First-principles data

formula; space group; functional; B0 [GPa]
Zr5NbZn4; P4/mmm, #123; DFT (r2SCAN); 113
Ti4MnIr3; I4/mmm, #139; DFT (r2SCAN); 221
CsHg; P-1, #2; DFT (r2SCAN); 7
La2Pt3ZnSi4; P-4m2, #115; DFT (r2SCAN); 139